Computed values

Calculations on the (001) surface plane of orthorhombic intermetallic TiAl2 (Cmcm) (d_slab = 7.5 Å) with PBEsol yield a specific surface energy of 1.86 J m⁻².
With PBEsol, we obtain for the (010) surface of RuAl2N3 (Pmmn) (4.2 Å film) a specific surface energy of 1.41 J m⁻².
Calculations on the (111) surface plane of Cu3Au-type Ni3Pt (d_slab = 4.2 Å) with PET-OMat-S (machine-learned potential) yield a specific surface energy of 1.81 J m⁻².
With PBEsol, we obtain for the (10-11) surface plane of rhombohedral dibarium nitride (R-3m) (d_slab = 16.8 Å) a specific surface energy of 0.30 J m⁻².
With SevenNet-0 (machine-learned potential), we obtain for the (11-20) surface plane of trigonal silver copper chloride AgCuCl2 (P3m1) (d_slab = 7.9 Å) a specific surface energy of 0.04 J m⁻².
With rev-vdW-DF2, we obtain for the (11-20) surface plane of WC-type niobium nitride (d_slab = 7.3 Å) (remark: doubtful: it includes the strain energy of another functional's geometry) a specific surface energy of 3.32 J m⁻².
With PBE+D4, we obtain for the (100) surface plane of orthorhombic cesium strontium bromide (Pnma) (d_slab = 8.4 Å) (remark: doubtful: it includes the strain energy of another functional's geometry) a specific surface energy of 0.27 J m⁻².
Calculations on the (001) surface plane of monoclinic intermetallic Ni3Sn4 (C2/m) (d_slab = 5.0 Å) with LDA yield a specific surface energy of 1.10 J m⁻².
With PET-OMat-S (machine-learned potential), we obtain for the (010) surface plane of monoclinic sodium gold lead germanide Na2Au2PbGe (Cm) (d_slab = 6.9 Å) a specific surface energy of 0.45 J m⁻².
Calculations on the (11-20) surface plane of rhombohedral zinc silicon nitride (R3m) (d_slab = 4.6 Å) with PET-MAD-S 1.6 (machine-learned potential) yield a specific surface energy of 1.52 J m⁻².
With PBEsol, we obtain for the (11-20) surface plane of trigonal lanthanum yttrium oxide LaY3O6 (P3m1) (d_slab = 7.4 Å) a specific surface energy of 1.27 J m⁻².
Calculations on the (100) surface plane of rutile germanium dioxide (d_slab = 15.6 Å) with rigid-ion Morse (force field) yield a specific surface energy of 2.10 J m⁻².
With PBE, we obtain for the (010) surface plane of monoclinic niobium ditelluride (d_slab = 5.4 Å) a specific surface energy of 0.49 J m⁻².
Calculations on the (100) surface of SnO2 (I4/m) (16.2 Å film) with PBE yield a specific surface energy of 0.77 J m⁻².
With PBE+D3, we obtain for the (100) surface plane of orthorhombic magnesium orthostannate (Pbam) (d_slab = 10.4 Å) (remark: doubtful: it includes the strain energy of another functional's geometry) a specific surface energy of 1.84 J m⁻².
Calculations on the (010) surface plane of monoclinic ZnBeSTe (Cm) (d_slab = 9.7 Å) with PBEsol yield a specific surface energy of 0.35 J m⁻².